{"formula": "ZrAg5", "sg": "C2/m", "case": "(100) surface, 13.1 Å film", "xc": "r²SCAN+SOC", "vacuum work function [eV]": 4.36}
{"formula": "ScTiCu4Al2", "sg": "I41/amd", "case": "(110) surface, 10.7 Å film", "xc": "SG4", "vacuum work function [eV]": 4.10}
{"formula": "monoclinic Ti2Sn3SSe9", "sg": "Cm", "case": "2D sheet, thickness of 2 layers", "xc": "HSE06+D3(BJ)", "remark": "doubtful", "vacuum work function [eV]": 6.08}
{"formula": "tetragonal La2InGa", "sg": "P4/mmm", "case": "(110) face, 10.7 Å thick film", "xc": "r2SCAN meta-GGA", "vacuum work function [eV]": 2.89}
{"formula": "ScAgGa", "case": "(100)-cut slab, ~9 Å slab cut parallel to {11-20} of the hexagonal parent structure, with Mg occupying the outermost Ag sites", "xc": "HSE03", "vacuum work function [eV]": 4.09}
{"formula": "VO2", "sg": "I4/m", "case": "(100) surface, 15.0 Å film", "xc": "DFT-LDA", "vacuum work function [eV]": 5.82, "expt.": "VO2 (P21/c): work function = 4.81 eV"}
{"formula": "orthorhombic WRh2", "sg": "Pnma", "case": "(010) face, 4.3 Å thick film", "xc": "DFT (PBEsol)", "vacuum work function [eV]": 5.06}
{"formula": "orthorhombic MoSi2", "sg": "Pnma", "case": "(001) face, 16.7 Å thick film", "xc": "r2SCAN meta-GGA", "vacuum work function [eV]": 3.68, "expt.": "MoSi2 (I4/mmm): work function = 4.73 eV"}
{"formula": "hexagonal TaRu5", "sg": "P-62m", "case": "(10-10) face, 4.1 Å thick film", "xc": "r2SCAN meta-GGA", "vacuum work function [eV]": 4.40}
{"formula": "RhPSe", "sg": "P213", "case": "(110) surface, 8.2 Å film", "xc": "DFT (PBEsol)", "vacuum work function [eV]": 4.65}
{"formula": "tetragonal Mg2Ag2In", "sg": "P4/mbm", "case": "(100) face, 7.5 Å thick film", "xc": "r²SCAN+SOC", "vacuum work function [eV]": 3.85}
{"formula": "rhombohedral Ti3Mo2", "sg": "R-3m", "case": "(0001) face, 4.6 Å thick film", "xc": "HSE06 hybrid DFT", "vacuum work function [eV]": 3.60}
{"formula": "YPd2Si2", "sg": "I4/mmm", "case": "(100) surface, 12.3 Å film", "xc": "HSE06 hybrid DFT", "vacuum work function [eV]": 4.35}
{"formula": "PtGe2", "case": "(110)-cut slab, thickness ~11 Å, Ni replacing the outermost Pt atoms", "xc": "rev-vdW-DF2", "vacuum work function [eV]": 4.81}
{"formula": "monoclinic V5Pd7", "sg": "C2/m", "case": "(100) face, 8.1 Å thick film", "xc": "r2SCAN meta-GGA", "remark": "doubtful: the cells may be in different spin or electronic states, so their differences needn't come from the stated change", "vacuum work function [eV]": 4.44}
{"formula": "Sc4FeGa", "case": "(010) film, about 12 Å thick (on the ordered crystal's own axes), with Mg for the outermost Sc", "xc": "DFT (PBEsol)", "vacuum work function [eV]": 3.63}